DFT results

Within r2SCAN meta-GGA, the lanthanum ruthenium silicide La2RuSi3 in #69 is found to have an average Bader volume per La atom of 21.9 Å3, an average Bader volume per Ru atom of 23.9 Å3 and an average Bader volume per Si atom of 21.0 Å3.
Within r2SCAN meta-GGA, Ta2RhAu in I4/mmm is found to have an average Bader volume per Ta atom of 14.2 Å3, an average Bader volume per Rh atom of 17.2 Å3 and an average Bader volume per Au atom of 19.4 Å3.
Within r2SCAN meta-GGA, the Zr-Co-Ga compound Zr3CoGa in #12 is found to have an average Bader volume per Zr atom of 17.8 Å3, an average Bader volume per Co atom of 19.6 Å3 and an average Bader volume per Ga atom of 23.4 Å3.
the thallium manganese palladium chloride TlMnPdCl6 in #1 was studied in r2SCAN+U+rVV10, where its average Bader volume per Tl atom equals 32.2 Å3, its average Bader volume per Mn atom equals 11.1 Å3, its average Bader volume per Pd atom equals 19.9 Å3 and its average Bader volume per Cl atom equals 29.2 Å3.